DFT results

ordered Hf1.5Ti0.5Pd (P4mm, #99), (110) face, slab thickness = 6.8 Å; PBEsol; density of states within about 0.2 eV of the Fermi energy 1.186 states/eV per atom
PtIrBa2Ge (P4/nmm, #129), neutral Pt vacancy defect (Vac_{Pt}), 30-atom host supercell; r2SCAN; average outward movement of the atoms coordinating the defect site 0.095 Å; maximum host-atom displacement Δr_max 0.410 Å
Bi6TeO12 (R-3, #148), P incorporated on the O sublattice (P_{O}) (next to 1 Te), 1 in every 24 substituted; B3LYP; theoretical width of the largest electronic gap close to E_F 1.846 eV; theoretical energy gap between occupied and unoccupied states 1.846 eV; net magnetic moment of the simulation cell (spin only) 1 μ_B; highest spin magnetic moment among all atomic sites 0.496 μ_B
AuRh2La2 (P4/mbm, #127), (100) face, slab thickness = 11.1 Å; r2SCAN+D3(BJ); γ_surf 1.43 J/m2
PbCs2Cl6 (P-3, #147), neutral Cl vacancy defect (Vac_{Cl}), 27-atom cell, chemical potentials of the pure elements; PBEsol+D3 (remark: doubtful: it includes the strain energy of another functional's geometry); defect formation enthalpy ΔH_f 1.48 eV
ordered Cs0.5Rb1.5TeCl4Br2 (P-4m2, #115); PBEsol; E_f -1.31 eV atom⁻¹
hexagonal TaSi2, Na incorporated on the Si sublattice (Na_{Si}), 5.56% Na doping; r2SCAN-L; density of states within about 0.4 eV of the Fermi energy 0.294 states/eV per atom
TiPbO4 (I41md), neutral Ti vacancy, 24-atom cell; r2SCAN (remark: doubtful: the cell's symmetry or starting geometry may have kept it from a lower structure); net magnetic moment of the simulation cell (spin only) 4 μ_B
Sn5Ge7 (P2, #3), neutral Sn vacancy defect (Vac_{Sn}) (site 4 of 4), 24-atom host supercell; vdW-DF3-opt2; density of states within about 0.4 eV of the Fermi energy 0.283 states/eV per atom
Cu3Al (P63/mmc); HSE06; density of states within about 0.2 eV of the Fermi energy 0.248 states/eV per atom
ScAu2Al (Fm-3m); r2SCAN+D3(BJ); density of states within about 0.2 eV of the Fermi energy 0.421 states/eV per atom; average Fermi velocity 7.379 10⁵ m/s
CuAg4S2 (R-3m, #166), (0001) face, slab thickness = 14.2 Å; PBEsol; γ_surf 0.19 J/m2
Ni5Sn3 (Cmmm); r2SCAN; length of lattice vector a 6.666 Å; b-axis lattice constant 8.173 Å; c lattice constant 4.133 Å; mass per unit volume 9.582 g/cm^3; mean NN distance 2.562 Å; mean separation ⟨d⟩ between tin and its 12 closest neighbors 2.761 Å
Ni2Fe (I4/mmm, #139), (110) face, slab thickness = 5.2 Å; r2SCAN+rVV10; magnetization M 1.50 Bohr magnetons per atom
Sn4MnSe5 (I4, #79); PBEsol+DMFT; theoretical E_g 0.66 eV
ordered Mg0.25Cd0.5Zn0.25S0.75Te0.25 (Pm, #6); HLE17; directionally averaged hole effective mass (harmonic mean) 0.464 m0